Simulation summary

| Formula | Space group | Case | Theory | Enthalpy of solution of Mg substituting for Ge [eV] | Solution energy of Mg on the Ge site at saturation [eV] | Change in supercell volume on replacing one germanium atom with magnesium [Å3] |
|---|---|---|---|---|---|---|
| Co6GeB2 | Immm | dilute Mg solute | DFT-r2SCAN | 0.81 | 1.23 | 1.7 |